| Compound | Space group | System | Theory | Volume [Å³ per atom] |
|---|---|---|---|---|
| Pb2SeS | P4/mmm | 1 + 1 superlattice | GGA-PBE | 29 |